Simulation summary

Within PBE0-D3(BJ), the gas-phase reaction AsI → As + I is found to have an As-I bond length to the leaving ligand in the reactant of 2.486 Å, a summed Wiberg-Mayer bond order to the departing ligand of 1.29, a k_rel (relaxed force constant) of the bond undergoing dissociation of 189 N/m, a Bader charge of the leaving ligand in the reactant of -0.21 e and a De (frozen fragment geometries) of 241 kJ mol⁻¹.